transition-state theory on rev-vdW-DF2//r²SCAN+rVV10 run on bare ruthenium(0001), reaction aniline → C6H6N* + H* (by C-H scission), lateral cell area 1.01 nm², under 10 Pa of gas (remark: this method missed its lab check on sticking probabilities; assumes that the H is carried off) finished: base-10 logarithm of the per-site net rate in s⁻¹ at 150 °C, assuming no competing reactions = 3.8, base-10 logarithm of the per-site net rate in s⁻¹ at 250 °C, assuming no competing reactions = 4.4, base-10 logarithm of the per-site net rate in s⁻¹ at 350 °C, assuming no competing reactions = 4.3, base-10 logarithm of the per-site net rate in s⁻¹ at 450 °C, assuming no competing reactions = 4.3
transition-state theory on HSE06-D3(BJ)//r²SCAN+rVV10 run on amorphous Ta2O5 with 4.7 OH/nm², reaction MoCl5 → MoCl4* + Cl* at a full inhibitor layer of ethanol (bound by EtOH + OH* → C2H5O* + H2O; 4.7 per nm²), lateral cell area 1.27 nm², under 10 Pa of gas (remark: not checked against measurements; an unconfirmed saddle; in the adsorbed product the ligand only bridges to the surface; one patch of a glass that a learned potential made; the product can fall back, so it assumes a further step that takes 1 s; the slab has a lower form; with estimated vibrations) finished: base-10 logarithm of the per-site net rate in s⁻¹ at 250 °C, assuming no competing reactions = -11.0, base-10 logarithm of the per-site net rate in s⁻¹ at 400 °C, assuming no competing reactions = -11.5, base-10 logarithm of the per-site net rate in s⁻¹ at 550 °C, assuming no competing reactions = -11.7
transition-state theory on optB88-vdW//r²SCAN+rVV10 run on amorphous HfO2 with 6.7 OH per nm², reaction [C4H9N]H* + HfCp(NMe2)3 → [C4H9N]Hf(C5H5)(NMe2)2* + HNMe2 (HfCp(NMe2)3 = (cyclopentadienyl)tris(dimethylamido)hafnium) at a full inhibitor layer of butylamine (bound by BuNH2 + OH* → C4H10N* + H2O; 4.2 per nm²), 1.19 nm² cell, gas at 10 Pa (remark: not checked against measurements; a higher saddle may lie on the way; one patch of a glass that a learned potential made; with estimated vibrations) finished: base-10 logarithm of the per-site net rate in s⁻¹ at 150 °C, assuming no competing reactions = -30.8, base-10 logarithm of the per-site net rate in s⁻¹ at 250 °C, assuming no competing reactions = -26.3, base-10 logarithm of the per-site net rate in s⁻¹ at 350 °C, assuming no competing reactions = -23.2
transition-state theory on r²SCAN+rVV10 run on methylated amorphous SiO2 with 2.8 Si-CH3/nm² and 1.4 OH/nm² (model of SiOCH), reaction O-H* + Ta(NtBu)(NMe2)3 → O-Ta(NHtBu)(NMe2)3* (Ta(NtBu)(NMe2)3 = (tert-butylimido)tris(dimethylamido)tantalum), lateral cell area 1.45 nm², under 10 Pa of gas (remark: this method missed its lab check on sticking probabilities; one patch of a glass that a learned potential made; the product can fall back, so it assumes a further step that takes 1 s; the slab may have a lower form; with estimated vibrations) finished: base-10 logarithm of the per-site net rate in s⁻¹ at 150 °C, assuming no competing reactions = 3.1, base-10 logarithm of the per-site net rate in s⁻¹ at 250 °C, assuming no competing reactions = 0.2, base-10 logarithm of the per-site net rate in s⁻¹ at 350 °C, assuming no competing reactions = -2.7, base-10 logarithm of the per-site net rate in s⁻¹ at 450 °C, assuming no competing reactions = -4.8
transition-state theory on optB88-vdW//r²SCAN+rVV10 run on hydroxylated monoclinic ZrO2(-111) facet bearing 4.5 bridging OH groups per square nanometer, reaction O-H* + Hf(NMe2)4 → O-Hf(NMe2)3* + HNMe2 (Hf(NMe2)4 = tetrakis(dimethylamido)hafnium) at a full inhibitor layer of aniline (bound by aniline + OH* → C6H6N* + H2O; 2.3 per nm²), less one molecule per cell,, lateral cell area 1.33 nm², under 10 Pa of gas (remark: not checked against measurements; other bonds change too; with estimated vibrations) finished: base-10 logarithm of the per-site net rate in s⁻¹ at 150 °C, assuming no competing reactions = 4.1, base-10 logarithm of the per-site net rate in s⁻¹ at 250 °C, assuming no competing reactions = 4.1, base-10 logarithm of the per-site net rate in s⁻¹ at 350 °C, assuming no competing reactions = 4.0
transition-state theory on HSE06-D3(BJ)//r²SCAN+rVV10 run on amorphous Si3N4 with 4.3 NH2 and 4.3 NH per nm², reaction N-H* + HfCp(NMe2)3 → N-Hf(C5H5)(NMe2)2* + HNMe2 (HfCp(NMe2)3 = (cyclopentadienyl)tris(dimethylamido)hafnium) at a full inhibitor layer of benzenethiol (bound by PhSH + NH2* → C6H5S* + NH3; 3.4 per nm²), 1.16 nm² cell, gas at 10 Pa (remark: not checked against measurements; from a constrained structure, not a true saddle; its edge-sharing tetrahedra may be unusually reactive; one patch of a glass that a learned potential made; the final products' energy is unknown; the slab has a lower form; with estimated vibrations) finished: base-10 logarithm of the per-site net rate in s⁻¹ at 150 °C, assuming no competing reactions = -81.3, base-10 logarithm of the per-site net rate in s⁻¹ at 250 °C, assuming no competing reactions = -66.6, base-10 logarithm of the per-site net rate in s⁻¹ at 350 °C, assuming no competing reactions = -56.6
transition-state theory on r²SCAN+rVV10 run on bare cobalt(0001), reaction hexyne → C6H9* + H* (by C-H scission; hexyne = 3-hexyne), lateral cell area 0.84 nm², under 10 Pa of gas (remark: this method missed its lab check on sticking probabilities; assumes that the H is carried off) finished: base-10 logarithm of the per-site net rate in s⁻¹ at 150 °C, assuming no competing reactions = 4.5, base-10 logarithm of the per-site net rate in s⁻¹ at 250 °C, assuming no competing reactions = 4.4, base-10 logarithm of the per-site net rate in s⁻¹ at 350 °C, assuming no competing reactions = 4.4, base-10 logarithm of the per-site net rate in s⁻¹ at 450 °C, assuming no competing reactions = 4.3
transition-state theory on HSE06-D3(BJ)//r²SCAN+rVV10 run on wurtzite CoO(0001) with 5.7 bridging OH per nm² (a model of cobalt's native oxide), reaction O-H* + Ru(EtCp)2 → O-Ru(EtCp)* + EtCpH (Ru(EtCp)2 = bis(ethylcyclopentadienyl)ruthenium) at a full inhibitor layer of butanethiol (bound by BuSH + OH* → C4H9S* + H2O; 5.7 per nm²), less one molecule per cell,, 1.40 nm² cell, gas at 10 Pa (remark: not checked against measurements; a structure isn't fully relaxed; from a constrained structure, not a true saddle; the final products' energy is unknown; with estimated vibrations) finished: base-10 logarithm of the per-site net rate in s⁻¹ at 150 °C, assuming no competing reactions = -76.4, base-10 logarithm of the per-site net rate in s⁻¹ at 250 °C, assuming no competing reactions = -62.0, base-10 logarithm of the per-site net rate in s⁻¹ at 350 °C, assuming no competing reactions = -52.2
transition-state theory on r²SCAN+rVV10 run on amorphous TiO2 with 4.1 OH/nm², reaction Ru(tmm)(CO)3 → Ru(tmm)(CO)2* + CO (Ru(tmm)(CO)3 = tricarbonyl(trimethylenemethane)ruthenium) at a full inhibitor layer of 3-hexyne (bound by hexyne + H* → C6H11*; 2.7 per nm²), less one molecule per cell,, lateral cell area 1.46 nm², under 10 Pa of gas (remark: not checked against measurements; an unconfirmed saddle; one patch of a glass that a learned potential made; the separated products may be too high; with estimated vibrations) finished: base-10 logarithm of the per-site net rate in s⁻¹ at 150 °C, assuming no competing reactions = -12.6, base-10 logarithm of the per-site net rate in s⁻¹ at 250 °C, assuming no competing reactions = -10.4, base-10 logarithm of the per-site net rate in s⁻¹ at 350 °C, assuming no competing reactions = -8.8
transition-state theory on rev-vdW-DF2//r²SCAN+rVV10 run on bare TiN(100) slab, reaction MoF6 → MoF5* + F* at a full inhibitor layer of acetic acid (bound by AcOH → C2H3O2* + ½ H2; 5.6 per nm²), lateral cell area 1.78 nm², under 10 Pa of gas (remark: not checked against measurements; each molecule is taken to wait as the bound ion; from a constrained structure, not a true saddle; its electronic state is in doubt; other bonds change too; the adsorbed precursor is ionized, so this holds only at about one per cell; the inhibitors move aside, over an unknown barrier; the product can fall back, so it assumes a further step that takes 1 s; the top may be a constrained point on the way into the layer; with estimated vibrations) finished: base-10 logarithm of the per-site net rate in s⁻¹ at 250 °C, assuming no competing reactions = -4.5, base-10 logarithm of the per-site net rate in s⁻¹ at 400 °C, assuming no competing reactions = -4.1, base-10 logarithm of the per-site net rate in s⁻¹ at 550 °C, assuming no competing reactions = -5.7
transition-state theory on optB88-vdW//r²SCAN+rVV10 run on bare copper(111), reaction [C6H6N]* + Ru(EtCp)2 → EtCp* + [C6H6N]Ru(EtCp) (Ru(EtCp)2 = bis(ethylcyclopentadienyl)ruthenium) at a full inhibitor layer of aniline (bound by aniline → C6H6N* + ½ H2; 5.4 per nm²), lateral cell area 1.48 nm², under 10 Pa of gas (remark: not checked against measurements; a surface atom is drawn up, over an unknown barrier; from a constrained structure, not a true saddle; the final products' energy is unknown; with estimated vibrations) finished: base-10 logarithm of the per-site net rate in s⁻¹ at 150 °C, assuming no competing reactions = -25.9, base-10 logarithm of the per-site net rate in s⁻¹ at 250 °C, assuming no competing reactions = -21.1, base-10 logarithm of the per-site net rate in s⁻¹ at 350 °C, assuming no competing reactions = -17.7
transition-state theory on optB88-vdW//r²SCAN+rVV10 run on bare tungsten(110), reaction [C2H5O]* + Hf(NEtMe)4 → NEtMe* + [C2H5O]Hf(NEtMe)3 (Hf(NEtMe)4 = tetrakis(ethylmethylamido)hafnium) at a full inhibitor layer of ethanol (bound by EtOH → C2H5O* + ½ H2; 6.7 per nm²), less one molecule per cell,, lateral cell area 1.48 nm², under 10 Pa of gas (remark: not checked against measurements; an inhibitor lifts off the surface, over an unknown barrier; from a constrained structure, not a true saddle; the final products' energy is unknown; the reference layer relaxed to a lower form; with estimated vibrations) finished: base-10 logarithm of the per-site net rate in s⁻¹ at 150 °C, assuming no competing reactions = -34.5, base-10 logarithm of the per-site net rate in s⁻¹ at 250 °C, assuming no competing reactions = -29.3, base-10 logarithm of the per-site net rate in s⁻¹ at 350 °C, assuming no competing reactions = -25.8
transition-state theory on optB88-vdW//r²SCAN+rVV10 run on bare molybdenum(110), reaction Si(nPr)(OMe)3 → SiC5H13O2* + CH2O* + H* (in which further bonds part too; Si(nPr)(OMe)3 = trimethoxy(propyl)silane), lateral cell area 1.12 nm², under 10 Pa of gas (remark: r2SCAN+rVV10 missed its lab check on sticking probabilities; other bonds change too; the adsorbed molecule has a nearly broken bond; with estimated vibrations) finished: base-10 logarithm of the per-site net rate in s⁻¹ at 150 °C, assuming no competing reactions = 4.3, base-10 logarithm of the per-site net rate in s⁻¹ at 250 °C, assuming no competing reactions = 4.3, base-10 logarithm of the per-site net rate in s⁻¹ at 350 °C, assuming no competing reactions = 4.2, base-10 logarithm of the per-site net rate in s⁻¹ at 450 °C, assuming no competing reactions = 4.2
transition-state theory on HSE06-D3(BJ)//r²SCAN+rVV10 run on amorphous Al2O3 with 7.2 OH/nm², reaction [C11H19O2]* + Mo(CO)6 → [C11H19O2]Mo(CO)5* + CO at a full inhibitor layer of 2,2,6,6-tetramethyl-3,5-heptanedione (enol) (bound by Hthd + OH* → C11H19O2* + H2O; 1.8 per nm²), less one molecule per cell,, lateral cell area 1.11 nm², under 10 Pa of gas (remark: not checked against measurements; one patch of a glass that a learned potential made; the slab has a lower form; with estimated vibrations) finished: base-10 logarithm of the per-site net rate in s⁻¹ at 150 °C, assuming no competing reactions = -14.4, base-10 logarithm of the per-site net rate in s⁻¹ at 250 °C, assuming no competing reactions = -11.8, base-10 logarithm of the per-site net rate in s⁻¹ at 350 °C, assuming no competing reactions = -10.0
transition-state theory on rev-vdW-DF2//r²SCAN+rVV10 run on Cu2O(100) slab with 5.6 bridge-bonded OH per nm² (native Cu oxide model), reaction O-H* + Hf(NO3)4 → O-Hf(NO3)3* + HNO3, lateral cell area 1.43 nm², under 10 Pa of gas (remark: this method missed its lab check on sticking probabilities) finished: base-10 logarithm of the per-site net rate in s⁻¹ at 150 °C, assuming no competing reactions = 4.1, base-10 logarithm of the per-site net rate in s⁻¹ at 250 °C, assuming no competing reactions = 4.0, base-10 logarithm of the per-site net rate in s⁻¹ at 350 °C, assuming no competing reactions = 4.0, base-10 logarithm of the per-site net rate in s⁻¹ at 450 °C, assuming no competing reactions = 3.7
transition-state theory on rev-vdW-DF2//r²SCAN+rVV10 run on disordered RuO2 on Ru(0001) with an OH density of 3.8 nm⁻² (ruthenium native-oxide model), reaction O-H* + HfCl4 → O-HfCl3* + HCl at a full inhibitor layer of (dimethylamino)trimethylsilane (bound by SiMe3(NMe2) + H* → SiC3H9* + C2H7N; 2.5 per nm²), lateral cell area 1.57 nm², under 10 Pa of gas (remark: not checked against measurements; from a constrained structure, not a true saddle; its electronic state is in doubt; one patch of a glass that a learned potential made; other bonds change too; the inhibitors move aside, over an unknown barrier; the top may be a constrained point on the way into the layer; with estimated vibrations) finished: base-10 logarithm of the per-site net rate in s⁻¹ at 150 °C, assuming no competing reactions = -11.1, base-10 logarithm of the per-site net rate in s⁻¹ at 250 °C, assuming no competing reactions = -9.3, base-10 logarithm of the per-site net rate in s⁻¹ at 350 °C, assuming no competing reactions = -8.1
transition-state theory on r²SCAN+rVV10 run on (110)-oriented silicon terminated with one hydrogen per topmost surface atom, reaction Si-H* + SiHCl3 → Si-SiHCl2* + HCl, lateral cell area 1.25 nm², under 10 Pa of gas (remark: this method missed its lab check on sticking probabilities; with estimated vibrations) finished: base-10 logarithm of the per-site net rate in s⁻¹ at 150 °C, assuming no competing reactions = -27.1, base-10 logarithm of the per-site net rate in s⁻¹ at 250 °C, assuming no competing reactions = -21.9, base-10 logarithm of the per-site net rate in s⁻¹ at 350 °C, assuming no competing reactions = -18.4, base-10 logarithm of the per-site net rate in s⁻¹ at 450 °C, assuming no competing reactions = -15.8
transition-state theory on HSE06-D3(BJ)//r²SCAN+rVV10 run on amorphous WO3 with an OH density of 4.1 nm⁻², as a model of native W oxide, reaction O-H* + MoO2Cl2 → O-MoO2Cl* + HCl at a full inhibitor layer of acetic acid (bound by AcOH + OH* → C2H3O2* + H2O; 3.4 per nm²), less one molecule per cell,, lateral cell area 1.46 nm², under 10 Pa of gas (remark: not checked against measurements; a structure isn't fully relaxed; one patch of a glass that a learned potential made; with estimated vibrations) finished: base-10 logarithm of the per-site net rate in s⁻¹ at 250 °C, assuming no competing reactions = -1.6, base-10 logarithm of the per-site net rate in s⁻¹ at 400 °C, assuming no competing reactions = -1.3, base-10 logarithm of the per-site net rate in s⁻¹ at 550 °C, assuming no competing reactions = -1.1